Simulation summary

| Formula | Functional | Result |
|---|---|---|
| the gas-phase ligand exchange Rh(CH2CHCH2)3 + Al(N(CH3)2)3 → Rh(CH2CHCH2)2(N(CH3)2) + Al(CH2CHCH2)(N(CH3)2)2 | ωB97X-D3(BJ) | distance between the newly bonded Rh and N atoms in the first product 1.98 Å; Rh-N Mayer BO (bond formed, product 1) 0.66; q<sub>Hirshfeld</sub>(Rh) in product 1 0.40 e; newly formed Al–C bond distance in product 2 1.96 Å; second-product Mayer bond order for the newly created Al–C bond 1.14; charge on the aluminum centre in the second product by Hirshfeld partitioning 0.56 e |
| the gas-phase protolysis Rh(NH2)F5 + NH3 → Rh(NH2)2F4 + HF | ωB97X-D3(BJ) | distance between the newly bonded Rh and N atoms in the first product 1.96 Å; Rh-N Mayer BO (bond formed, product 1) 0.74; q<sub>Hirshfeld</sub>(Rh) in product 1 0.73 e; newly formed H–F bond distance in product 2 0.93 Å; second-product Mayer bond order for the newly created H–F bond 0.97 |